DFT results

revM06 run on Al2GaS3 (C2/m) finished: calculated band gap = 4.00 eV
r2SCAN+D3(BJ) run on NbWS2Se2 (Pm) finished: density of states within about 0.4 eV of the Fermi level = 0.346 states/eV per atom
DFT-HSE06 run on Cd₄ZnS₅ (#119), (001) biaxial strain, ε = -2.4% finished: calculated band gap = 2.23 eV
r2SCAN+rVV10 run on V₂ReS₆ (#8), ε_[010] = +0.75%, uniaxial finished: density of states within about 0.2 eV of the Fermi level = 0.409 states/eV per atom, energy relative to the unstrained cell = 0.577 meV/atom, uniaxial stress, positive in tension = 1.475 GPa